{"compound": "reaction of adsorbed WCl5 with adsorbed AlH2 to form adsorbed WCl4 and AlH2Cl on W(110)", "method": "harmonic transition-state theory on rev-vdW-DF2", "remark": "this method missed its lab check on barriers; the barrier may be far too high, as the path may not begin at the reactant's lowest pose; only an estimate, as no saddle converged", "log10 k_fwd (s⁻¹ per site, unit coverages) at 200 °C": 5.9, "log10 k_fwd (s⁻¹ per site, unit coverages) at 300 °C": 7.2, "log10 k_fwd (s⁻¹ per site, unit coverages) at 400 °C": 8.0, "log10 of the reverse reaction rate per site in s⁻¹ at unit coverages and 300 °C": -0.6}